Hf2Al (I4/mcm), (100) surface, 10.1 Å film by r2SCAN+rVV10+SOC -> mean density of states in a window of roughly ±0.2 eV centred on E_F 0.770 states/eV per atom
Fr2N2Br (No. 12) by DFT-r2SCAN -> mean density of states in a window of roughly ±0.2 eV centred on E_F 0.614 states/eV per atom